First-principles data

SiO2(101) (α-cristobalite, single SiOH: 4.9 nm⁻²), V atom (in C6H16O4V; bonded to 4 O, and to O of the surface) of the adsorbed product of the step O-VO(OiPr)2* + H2O → O-V(OH)2(OiPr)2* (earlier: VO(OiPr)3 binds at O-H and loses OiPr as iPrOH), areal coverage of 0.61 per square nanometer by r2SCAN+rVV10 (remark: the product may have lower forms) -> shortest V–O bond length 1.73 Å, distance from V to its farthest bonded O neighbor 1.92 Å, vanadium–oxygen bond distance to the surface 1.83 Å, height h above the top non-H atom of the adsorbate-free slab 1.4 Å